DFT results

- CsNaTl$_2$I$_4$ (space group P2/m, monoclinic): r²SCAN+rVV10 energy above hull 69 meV/atom, cohesive energy 2.67 eV/atom, density 5.08 g/cm³, formation energy with spin-orbit coupling -1.062 eV/atom